## symmetric [1-210]-tilt grain boundary on (10-13) in hcp Ru, tensile test perpendicular to the GB plane at 0 K with fixed in-plane lattice parameters, 44-site bicrystal 2.7 Å wide at its narrowest, GBs 13 Å apart, E_cut = 450 eV
r²SCAN results
remark: not checked against measurements; usually a few % past an instability
ideal tensile strength (the highest normal stress): 37.4 GPa